DFT results

Sn5STe4 [R-3m], on the lattice of Ge5STe4
functional: TASK
density of states within about 0.2 eV of the Fermi energy: 0.074 states/eV per atom

Ga₂TeS [#123], at 3 GPa
functional: r2SCAN
Fermi velocity averaged over the Fermi surface: 9.440 10⁵ m/s

Fr2NaLiSe2 [P-4m2], +3% uniaxial strain along [100]
functional: sX-LDA
calculated Eg^dir: 2.225 eV
median ħω of optical transitions: 5.730 eV

TiNbCo2Cu [Cmmm]
functional: r2SCAN+rVV10
density of states within about 0.4 eV of the Fermi energy: 0.791 states/eV per atom

Fe₄Pt₃Ni₂ [#12]
functional: r2SCAN
calculated bandgap: 0.0 eV

CaInSn [#194], at 0.5 GPa
functional: r2SCAN+SOC
calculated bandgap: 0.0 eV

V3Ru3Ga2 [R3m]
functional: r2SCAN-L
remark: doubtful: it includes the strain energy of another functional's geometry
E_f: -0.4 eV per atom

Zr₃NbAl₂C₂ [#164], P-3m1 configuration, 17% heteroatomic pairs
functional: MACE-MPA-0 (machine-learned potential)
polycrystalline transverse sound velocity: 3.836 km/s
elastic Debye temperature θD: 497.2 K

TiMo₃S₂Se₄Te₂ [#156]
functional: r2SCAN+D3(BJ)
density of states within about 0.4 eV of the Fermi energy: 0.222 states/eV per atom
spin polarisation near the Fermi level: 23.11 %
highest spin moment of any atom: 0.716 μB

CsInBiH [P3m1]
functional: r2SCAN+rVV10
remark: doubtful: the gap is so narrow that the bands may be inverted
electron effective mass m*: 0.03 mₑ

Pb2Sn2HgS5 [Cm], Cm order with 50% unlike pairs
functional: r2SCAN
cell volume per atom: 26 Å³/atom

CrMnPt₄Al₂ [#123], lattice parameters set to CrMnRh₄Al₂ values
functional: PBEsol
average nearest-neighbor distance: 2.582 Å
mean distance between the platinum site and the 8 closest atoms: 2.583 Å

Fe₃Se [#63]
functional: r2SCAN
aggregate compressional wave velocity VP: 4.507 km/s
polycrystalline transverse sound velocity: 2.224 km/s
elastic Debye temperature θD: 307.5 K

Cu₅Fe [#65]
functional: PBEsol
cell volume per atom: 11 Å³/atom

Bi₂SiN₂O₂ [#164]
functional: HSEsol
remark: doubtful
electron effective mass m*: 4.06 mₑ

C₂₈H₃₀O₂S₂ [#2], at 4 GPa
functional: HSE06+D3
calculated bandgap: 1.2 eV

Pb4CdS5 [Immm]
functional: LDA
remark: doubtful: it includes the strain energy of another functional's geometry
E_f: -0.7 eV per atom

UCu₂P₂ [#164], +2.25% isotropic strain within the (10-10) plane
functional: HISS
calculated bandgap: 0.0 eV

Ti2Rh [I4/mmm], +3% uniaxial strain along [001]
functional: r2SCAN
density of states within about 0.2 eV of the Fermi energy: 0.430 states/eV per atom
Fermi velocity averaged over the Fermi surface: 4.469 10⁵ m/s
strain-induced change in total energy: 7.054 meV atom⁻¹
uniaxial stress σ (positive in tension): 4.870 GPa

Ta₂PdS₆ [#12], +0.75% isotropic strain within the (001) plane
functional: HSE06+D3(BJ)
remark: doubtful
calculated Eg^dir: 0.778 eV

beta-InSe, +1% isotropic strain within the (0001) plane
functional: rev-vdW-DF2
strain-induced change in total energy: 1.298 meV atom⁻¹
average of the two in-plane principal stresses (tension taken as positive): 0.692 GPa

L12 AgCu₃
functional: PBEsol
lowest zone-centre optic mode frequency (negative when imaginary): 132.2 cm^-1

CsRb3Cd4O2S4 [P1]
functional: r2SCAN
cell volume per atom: 26 Å³/atom

La5SeP4 [R-3m]
functional: AM05
remark: doubtful: it includes the strain energy of another functional's geometry
E_f: -1.7 eV per atom